compound & symmetry & system & theory & result \\
\hline
Hf4Zr2C5N & No. 8 & - & PBEsol & density of states within about 0.4 eV of the Fermi energy 0.162 states/eV per atom; enthalpy of mixing ΔH_mix from the C2/m end members Hf2ZrN3 and Hf2ZrC3 -31.32 meV per atom \\
Ti3Nb3Al2C4 & No. 164 & point defect Zn(Al), 25% Zn doping & PBE & density of states within about 0.4 eV of the Fermi energy 0.370 states/eV per atom \\
YRh3B & R-3m & - & LAK & density of states within about 0.4 eV of the Fermi energy 0.504 states/eV per atom \\
ordered Ta0.5Nb0.5Al3 & No. 12 & point defect Ge(Al) (next to 8 Al, 2 Nb and 2 Ta), 5.56% Ge doping & PBE & density of states within about 0.4 eV of the Fermi energy 0.226 states/eV per atom \\